Calculated properties

ordered Zr0.5Ti0.5SnSe4 (P3m1, trigonal), neutral Se vacancy (site 8 of 8), 48-atom supercell, referenced to the pure elements / PET-OMat-S+D3(BJ) (machine-learned potential) / defect formation enthalpy ΔHf: 3.43 eV
NaAlP2S6 (Fdd2), neutral S vacancy (site 1 of 3), 40-atom cell, from the pure elements / r²SCAN+D3(BJ)-ATM / defect formation enthalpy ΔHf: 1.35 eV
intermetallic YHfPt6 (P4/mmm, tetragonal), neutral Y vacancy, 32-atom supercell, referenced to the pure elements / AM05 (remark: doubtful: it includes the strain energy of another functional's geometry) / defect formation enthalpy ΔHf: 6.22 eV
RuRhTe4 (P21/c), neutral Rh-on-Ru antisite, 24-atom cell, from the pure elements / HSE (remark: doubtful: it includes the strain energy of another functional's geometry) / defect formation enthalpy ΔHf: -0.03 eV
intermetallic Hf3NbAl8 (R3m, rhombohedral), neutral Nb on the Al site (site 2 of 4), 48-atom supercell, referenced to the pure elements / HSE (remark: doubtful: it includes the strain energy of another functional's geometry) / defect formation enthalpy ΔHf: 0.33 eV
scandium(III) sulfide (R-3, rhombohedral), neutral Sc vacancy (site 1 of 3), S-rich limit, 30-atom supercell / MACE-MPA-0 (machine-learned potential) / defect formation enthalpy ΔHf: 2.50 eV
CdInGaSe2Te2 (C2), neutral Te vacancy, 35-atom cell, from the pure elements / HSE / defect formation enthalpy ΔHf: 2.21 eV
intermetallic Y2NiZn7 (P-4m2, tetragonal), neutral Ni on the Zn site (site 1 of 5), 30-atom supercell, referenced to the pure elements / r²SCAN+rVV10 / defect formation enthalpy ΔHf: 0.17 eV
intermetallic Zr2MnPt9 (P4/mmm, tetragonal), neutral N in an interstitial position, 24-atom supercell, referenced to the pure elements / MACE-MPA-0 (machine-learned potential) / defect formation enthalpy ΔHf: 2.46 eV
In4Ga2As3Sb3 (Pm, monoclinic), neutral Ga on the As site (site 2 of 3), 24-atom supercell, referenced to the pure elements / GGA-PBEsol / defect formation enthalpy ΔHf: 1.11 eV
intermetallic Ti9NbZn2 (P4/mmm, tetragonal), neutral Ti vacancy (site 2 of 4), 24-atom supercell, referenced to the pure elements / HSE (remark: doubtful: it includes the strain energy of another functional's geometry) / defect formation enthalpy ΔHf: 2.29 eV
intermetallic CoNi3CuAl5 (P4mm, tetragonal), neutral Ni on the Cu site, 40-atom supercell, referenced to the pure elements / GGA-PBEsol / defect formation enthalpy ΔHf: -0.85 eV
intermetallic SrMg2Zn2 (I4/mmm, tetragonal), neutral N in an interstitial position, 25-atom supercell, referenced to the pure elements / HSE (remark: doubtful: it includes the strain energy of another functional's geometry) / defect formation enthalpy ΔHf: -0.45 eV
CaHfCu4Al2 (P-6m2), neutral Ca-on-Hf antisite, 32-atom cell, from the pure elements / PET-OMat-S (machine-learned potential) / defect formation enthalpy ΔHf: 0.90 eV
VFeCoGa (F-43m), neutral Co vacancy, 32-atom cell, from the pure elements / GGA-PBEsol / defect formation enthalpy ΔHf: 0.76 eV
Ga2Al2As3Sb (Cm), neutral Sb vacancy (site 1 of 2), 48-atom cell, from the pure elements / PET-OMat-S+D3(BJ) (machine-learned potential) / defect formation enthalpy ΔHf: 2.10 eV
Sc2ZrGaN (P4/mmm), neutral Zr vacancy, 30-atom cell, from the pure elements / GGA-PBEsol / defect formation enthalpy ΔHf: 2.02 eV
NbWS3Te (Pm), neutral S vacancy (site 2 of 3), 36-atom cell, from the pure elements / r²SCAN+D3(BJ) / defect formation enthalpy ΔHf: 3.30 eV
TaVSi (tantalum vanadium silicide) (P-62m, hexagonal), neutral vanadium on the Ta site, 27-atom supercell, referenced to the pure elements / GGA-PBEsol / defect formation enthalpy ΔHf: 0.51 eV
InAl5P6 (indium aluminum phosphide) (C222, orthorhombic), neutral P self-interstitial, 24-atom supercell, referenced to the pure elements / GGA-PBEsol / defect formation enthalpy ΔHf: 3.02 eV
Ti3Co2Al3 (P-62m), neutral Ti-on-Al antisite, 24-atom cell, from the pure elements / r²SCAN / defect formation enthalpy ΔHf: 1.56 eV
strontium orthogermanate (I4/mmm, tetragonal), neutral Sr self-interstitial, 35-atom supercell, referenced to the pure elements / HSE (remark: doubtful) / defect formation enthalpy ΔHf: 6.09 eV
Mn7CdO12 (Im-3), neutral Mn vacancy (6-fold site), 40-atom cell, from the pure elements / r²SCAN+rVV10 / defect formation enthalpy ΔHf: 4.52 eV
CdHg2S2Se (C2, monoclinic), neutral S vacancy, 24-atom supercell, referenced to the pure elements / r²SCAN+D3(BJ) / defect formation enthalpy ΔHf: 1.71 eV
ordered Ge0.0625Si0.9375 (Pmm2, orthorhombic), neutral Si vacancy (site 7 of 11), Ge-rich limit, 32-atom supercell / SevenNet-l3i5 (machine-learned potential) / defect formation enthalpy ΔHf: 2.38 eV
Mg6SiO8 (Fm-3m, cubic), neutral O vacancy (6-fold site), 60-atom supercell, referenced to the pure elements / r²SCAN / defect formation enthalpy ΔHf: 7.49 eV
IrCuB (iridium copper boride) (Fdd2, orthorhombic), neutral Ir on the B site, 24-atom supercell, referenced to the pure elements / r²SCAN (remark: doubtful: it includes the strain energy of another functional's geometry) / defect formation enthalpy ΔHf: 4.86 eV
Tl2ZrS3 (thallium zirconium sulfide) (P2_1/m, monoclinic), neutral S vacancy (3-fold site), 24-atom supercell, referenced to the pure elements / r²SCAN+rVV10 / defect formation enthalpy ΔHf: 4.02 eV
AgIn (P6/mmm), neutral In-on-Ag antisite, 36-atom cell, In-rich / r²SCAN (remark: doubtful) / defect formation enthalpy ΔHf: 0.41 eV
intermetallic Sc5ZrIn4 (P4/mmm, tetragonal), neutral In on the Sc site (site 3 of 3), 40-atom supercell, referenced to the pure elements / GGA-PBEsol / defect formation enthalpy ΔHf: -0.04 eV
TaTi7Si7Ge (Pm), neutral Si vacancy (site 3 of 7), 32-atom cell, from the pure elements / optB88-vdW (remark: doubtful: it includes the strain energy of another functional's geometry) / defect formation enthalpy ΔHf: 1.21 eV
WAs2 (C2/m), neutral Au interstitial, 36-atom cell, W-rich / GGA-PBEsol / defect formation enthalpy ΔHf: 4.64 eV